Calculated properties

When one impact of a neutral 50 eV Ar atom on F-terminated Si(100)-(2×1) (one F per dimer atom) (θ = 75°, impact parameters 0.63 Å to F at 1.5 Å above the top and 1.83 Å to F at 1.5 Å above the top, T = 0 K, depth z positive into the slab from the highest host atom, z < 0 above it) is calculated with r²SCAN molecular dynamics (remark: one trajectory, not a mean), the net potential-energy increase ΔEp after 142.5 fs is 16.31 eV, the net potential-energy increase ΔEp after 183.2 fs is 18.14 eV and the net potential-energy increase ΔEp after 556.9 fs is 13.54 eV.
When an O atom (neighbours Ga at 1.85 Å (which has 4 O), Ga at 1.88 Å (4 O), Ga at 2.00 Å (5 O)) in a-In–Ga–Zn–O with cation ratio In:Ga:Zn = 2:3:1 (defect-free, melt-quenched sample 6, broadened by 1 eV, energy scale aligned to the experimental peak of ZnO) is calculated with LAK with a full core hole on r²SCAN geometries (remark: such values missed their lab check; a learned potential made the glass), the O K-edge XANES onset energy at σ = 0.25 Mb is 532.54 eV, the O K-edge XAS centroid (528–548 eV) is 538.51 eV, the oxygen K-edge absorption peak energy (1st of 2 peaks) is 535.3 eV and the O K-edge XAS peak position (peak 2 of 2) is 537.6 eV.
When Pd at the coincidence interface between Ru(0001) and bcc Ta(110) (lowest-energy site, 1 solute atom per 0.76 nm², 6:5 coincidence of surface unit cells, 19.5° in-plane rotation, Ta strained by 0.2% and -1.8%) is calculated with r²SCAN (remark: an idealized interface, with no sites tried inside the Ta), the nearest Ru neighbor distance of the Pd solute is 2.66 angstrom, the nearest Ta neighbor distance of the Pd solute is 2.67 angstrom, the Bader charge of the palladium solute is -0.56 e and the V_Vor(Pd solute) is 14.8 Å3.
We ran G0W0@ωB97X-D3(BJ)//ωB97X-D3(BJ) on gaseous TiH(NHMe)3 (name: hydridotris(methylamido)titanium) (remark: not checked against measurements) and found that its binding energy of occupied level 7, counted from the highest, with levels of like energy grouped is 14.4 eV, its binding energy of occupied level 8, counted from the highest, with levels of like energy grouped is 14.7 eV, its binding energy of occupied level 9, counted from the highest, with levels of like energy grouped is 15.8 eV, its binding energy of occupied level 10, counted from the highest, with levels of like energy grouped is 16.1 eV, its binding energy of occupied level 11, counted from the highest, with levels of like energy grouped is 21.3 eV and its binding energy of occupied level 12, counted from the highest, with levels of like energy grouped is 26.5 eV.
We ran HSE06 (partly with r²SCAN force constants) + T-matrix and Boltzmann transport on V on In's site in zinc-blende InAs (F-43m) (neutral, 2 unpaired electrons, 1e20 defects/cm³) (remark: the same calculation in r2SCAN missed its lab check; leaves out scattering by the defect's spin or reorientation) and found that its average inverse phonon lifetime due to defects at 0.5 THz is 0.055 ns⁻¹, its average inverse phonon lifetime due to defects at 1 THz is 1.4 ns⁻¹, its average inverse phonon lifetime due to defects at 1.5 THz is 13 ns⁻¹ and its average inverse phonon lifetime due to defects at 2 THz is 50 ns⁻¹.
When the protolytic ligand substitution of InF3(g) with CH3C(O)OH(g) that produces In(CH3C(O)O)F2(g) and releases HF(g) is calculated with CCSD(T)//ωB97X-D3(BJ) (remark: the same calculation in ωB97M-V missed its lab check on activation energies; the saddle lies below the separated products; its basis overbinds saddles with such heavy atoms, so the barrier is probably too low), the activation enthalpy ΔH‡ at 298 K for the singlet pathway from isolated reactants is -106.6 kJ mol⁻¹.
We ran r²SCAN on the Ca(Al)–S(N) center in aluminum nitride (minimum-energy configuration at every charge state) (remark: the pair may not be bound; one charge would lose its carrier to a band; not checked against measurements) and found that its (2+/+) thermodynamic transition level above the valence band edge is -0.17 eV, its pressure coefficient of ε(+2/+1) − EV is -4 meV/GPa and its shift per unit pressure of the (+2/+1) trap depth measured from the conduction band edge, EC − ET is 46 meV/GPa.
We ran r²SCAN-D4/SMD//B3LYP-D4 on the aqueous cleavage of the Si-H bond of SiH(SiH3)(OH)-H (a cluster model of silicon) by OH⁻ (3 further explicit waters, etchant at 1 mol/L, an alternative to the lowest path found, associative path) (remark: this method missed its lab check) and found that its overall free-energy barrier ΔG‡ (25 °C, largest climb from the reactants or any earlier minimum) is 53.6 kJ mol⁻¹.
When one O atom on an unsupported h-BN monolayer with a 21.8° misorientation tilt boundary of five- and seven-membered rings bearing B–B bonds (deposited from below, landing site, relaxed defect's faces inequivalent (one called upper)) is calculated with r²SCAN+rVV10, the height above the mid-plane of the sheet is -1.24 angstrom, the O Bader charge is -1.61 e, the local magnetic moment of O (PAW sphere) is 0.00 μ_B, the minimum O(guest)–B(sheet) distance is 1.38 angstrom, the displacement of the most displaced sheet atom is 1.42 angstrom and the net spin magnetisation is 0.00 μ_B.
When a Zn atom (bonded to 4 O; to 3 O without the defect; 2.40 Å from the defect) at interstitial H (charge -1; as a hydroxyl; nearest metals Zn at 2.3 Å, Zn at 2.4 Å, Zn at 2.4 Å, In at 2.7 Å and Zn at 2.8 Å) in a-In-Zn-O (cation ratio In:Zn = 1:3) is calculated with LAK on r²SCAN geometries (remark: such values missed their lab check; a learned potential made the glass; it may ionize in a larger cell; metals trap two of the electrons, and in HSE06 such forms are almost never as stable as charge +1; includes a lasting rearrangement of the glass), the nuclear quadrupole coupling constant C_Q of ⁶⁷Zn is 30.4 MHz.
When a Pca2_1 Hf0.5Zr0.5O2(001) ferroelectric capacitor with RuAl(110) top and bottom electrodes in short circuit (single-domain ordered-alloy film of 10 cation layers, abrupt interfaces, CsCl-type RuAl coherently strained to the film, cubic fluorite as the polarization reference) is calculated with spin-polarized r²SCAN+rVV10 on geometries relaxed without spin (remark: the same calculation in HSE06 missed its lab check), the electron injection barrier at the electrode from which the polarization points away is 1.64 eV, the electron Schottky barrier height with polarization pointing toward the interface is 1.68 eV, the p-type Schottky barrier with polarisation pointing away from the interface is 2.97 eV and the Φp (P pointing toward the interface) is 2.92 eV.
We ran HSE06 on polar orthorhombic HfO2 (space group Pca2_1) with 3.12% of the cations replaced by Ca and 3.12% by Mo (0 GPa, Hf30CaMoO64 quasirandom supercell, single configuration, single domain, 1-axis on the long axis, 3-axis on the polarization vector as defined from cubic fluorite) (remark: not checked against measurements) and found that its elastic constant C44 is 93 GPa, its elastic constant C55 is 79 GPa and its elastic constant C66 is 124 GPa.
We ran r²SCAN on rock-salt AlN co-doped with 16.7 at.% Mg and 16.7 at.% Ge (cation basis) (cell and ions relaxed to zero stress, single Al32Mg8Ge8N48 SQS cell) (remark: the same calculation in r2SCAN+rVV10 missed its lab check) and found that its relative energy with respect to the wurtzite phase is 375.8 meV per formula unit.
When vacancy-mediated Ag diffusion in niobium disilicide (P6_222, No. 180) (Nb-site substitutional–vacancy pair, vacancy also on the Nb site) is calculated with RPBE on r²SCAN geometries (remark: not checked against measurements), the solute–vacancy binding energy (positive = attractive) is 0.15 eV.
We ran DD-PBE0 on HSE06 geometries on the Al(Ti)–F(O) center in anatase titanium dioxide (charge +1, spin 1/2, about C1 symmetry, nucleus: Al with 5 O at 1.84 to 1.94 Å and 1 F at 1.90 Å, part of the defect, 1.94 Å from the atom with the most spin) (remark: a lower, rearranged state exists; the isotropic part lacks core polarization) and found that its a_iso(²⁷Al) is -16.2 MHz and its ²⁷Al anisotropic hyperfine constant b (A∥ = a + 2b) is 1.11 MHz.
When adsorbed Al(CH3)ClI → adsorbed Al(CH3)Cl + adsorbed I on θ-CuAl2(101) with Al/Cu termination is calculated with rev-vdW-DF2 (remark: this method missed its lab check), the activation barrier relative to the adsorbed reactant is 0.14 eV and the saddle-point energy with respect to the gaseous reactant is -1.44 eV.